compound	space group	functional	bulk modulus K [GPa]
CaBa3Si8	R32	HSE06	60
MoVNb4	P-3m1	PBEsol	196